Calculated properties

crystal	functional	remark	Allen-Feldman thermal conductivity (100 K) [W/(m K)]	Allen-Feldman thermal conductivity (150 K) [W/(m K)]	Allen-Feldman thermal conductivity (200 K) [W/(m K)]	Allen-Feldman thermal conductivity (250 K) [W/(m K)]	Allen-Feldman thermal conductivity (400 K) [W/(m K)]	Allen-Feldman thermal conductivity (500 K) [W/(m K)]
amorphous B$_{0.663}$C$_{0.337}$:H (17 at.% H, 2.052 g/cc)	r²SCAN+rVV10	a learned potential made the glass; this method failed its lab check; its conductivities tend to be low	0.411	0.697	0.950	1.16	1.54	1.68